Computed values

Calculations on a rearranged form of amorphous Si3N4 with F and NH, after replacing 5.2 N per nm² by 3 F each (1.16 nm² cell) with r2SCAN+rVV10 (remark: a rebuilt layer, which a real surface needn't reach; one patch of a glass that a learned potential made) yield a total number of ruptured back bonds in the cell of 3. With r2SCAN+rVV10, we obtain for initially bare Al(110), after adsorbing 6.7 N per nm² (0.90 nm² cell) (remark: a rebuilt layer, which a real surface needn't reach) a total number of ruptured back bonds in the cell of 11. With r2SCAN+rVV10, we obtain for a rearranged form of amorphous Al2O3 with OH, after replacing 5.4 OH per nm² by Cl (1.11 nm² cell) (remark: a rebuilt layer, which a real surface needn't reach; one patch of a glass that a learned potential made) a total number of ruptured back bonds in the cell of 5. With r2SCAN+rVV10, we obtain for amorphous HfO2 with 6.7 OH per nm², after adsorbing 5.0 HF per nm² (1.20 nm² cell) (remark: a rebuilt layer, which a real surface needn't reach; one patch of a glass that a learned potential made) a total number of ruptured back bonds in the cell of 6. With r2SCAN+rVV10, we obtain for initially clean Mo(110) after adsorption of 28.6 H atoms per nm² (0.84 nm² cell) (remark: a rebuilt layer, which a real surface needn't reach) a total number of ruptured back bonds in the cell of 4. With r2SCAN+rVV10, we obtain for initially bare Cu(111), after adsorbing 6.1 Br per nm² (0.66 nm² cell) a total number of ruptured back bonds in the cell of 0.0. Calculations on initially bare monoclinic ZrO2(-111), after replacing 0.8 O per nm² by 2 Cl each (1.33 nm² cell) with r2SCAN+rVV10 yield a total number of ruptured back bonds in the cell of 0.0. With r2SCAN+rVV10, we obtain for Si(110):H (one H atop each top-layer Si atom) at an added H coverage of 9.6 per nm² (1.25 nm² cell) (remark: a rebuilt layer, which a real surface needn't reach) a total number of ruptured back bonds in the cell of 7. With r2SCAN+rVV10, we obtain for AlN(10-10), with one OH on each top Al and one H on each top N, after replacing 2.2 OH per nm² by F (0.93 nm² cell) (remark: the starting surface has a lower form) a total number of ruptured back bonds in the cell of 0.0. Calculations on I-covered NiAl(110) at a coverage of 13.0 I atoms/nm², starting from the clean surface (0.92 nm² cell) with r2SCAN+rVV10 (remark: a rebuilt layer, which a real surface needn't reach) yield a total number of ruptured back bonds in the cell of 20. Calculations on hydroxylated anatase TiO2(001), with 4.7 terminal OH per nm², after adsorbing 0.8 HF per nm² (1.28 nm² cell) with r2SCAN+rVV10 (remark: a rebuilt layer, which a real surface needn't reach) yield a total number of ruptured back bonds in the cell of 1. Calculations on initially bare rutile SnO2(110), after adsorbing 4.7 HCl per nm² (1.29 nm² cell) with r2SCAN+rVV10 (remark: sensitive to the slab's thickness) yield a total number of ruptured back bonds in the cell of 0.0. With r2SCAN+rVV10, we obtain for TiN(100), bare before modification, with each of 1.4 N per nm² replaced by 3 F (0.71 nm² cell) a total number of ruptured back bonds in the cell of 0.0.